Pt2Ni6GeSi7 (Pm) (at 10 GPa) was studied in r²SCAN, where its N(E) within ~0.4 eV of E_F equals 0.257 states/eV per atom.